First-principles data

DFT (PBE) predicts that Ca3HfCAs2 (P-6m2) has a formation enthalpy of -0.50 eV atom⁻¹. DFT (PBE) predicts that MoAs (I41md, tetragonal) has a formation enthalpy of -0.13 eV atom⁻¹. DFT (r2SCAN) predicts that CsRbGeI6 (F-43m) (remark: doubtful: it includes the strain energy of another functional's geometry) has a formation enthalpy of -1.06 eV atom⁻¹. MACE-MPA-0 (machine-learned potential) predicts that YHfZr2 (P3m1) has a formation enthalpy of 0.06 eV atom⁻¹. DFT (PBE) predicts that CdZn3Se4 (P-43m) has a formation enthalpy of -0.67 eV atom⁻¹. PET-OMAD-S (machine-learned potential) predicts that NaCs5Se3 (P-62m, hexagonal) has a formation enthalpy of -0.97 eV atom⁻¹. DFT (PBEsol) predicts that HfWO5 (I4mm) has a formation enthalpy of -2.59 eV atom⁻¹. PET-OMAD-S (machine-learned potential) gives InZn3PAs2 (P-6m2, hexagonal) a formation enthalpy of -0.05 eV atom⁻¹. DFT (PBEsol) gives Sn4Co3Au (C2/m, monoclinic) a formation enthalpy of -0.12 eV atom⁻¹. DFT-LDA predicts that a sheet of TaSnTiSe6 has a formation enthalpy of -0.65 eV atom⁻¹. PBE+U gives Ni2Na2RbF7 (I4/mmm, tetragonal) a formation enthalpy of -2.66 eV atom⁻¹. SCAN gives Sn3In4Ba (P4/mmm, tetragonal) (remark: doubtful: it includes the strain energy of another functional's geometry) a formation enthalpy of -0.23 eV atom⁻¹. PBE+D3(BJ) gives W4S7Se (Pm, monoclinic) a formation enthalpy of -0.90 eV atom⁻¹. DFT (PBEsol) predicts that AlGa3N2As2 (Cm, monoclinic) has a formation enthalpy of -0.18 eV atom⁻¹. DFT (PBE) predicts that HfNb2Mo3N6 (P-6m2) (P-6m2 order with 17% unlike pairs) (remark: doubtful: it includes the strain energy of another functional's geometry) has a formation enthalpy of -0.77 eV atom⁻¹. PET-OMAD-S (machine-learned potential) gives SnSi7C8 (P3m1, trigonal) a formation enthalpy of -0.07 eV atom⁻¹.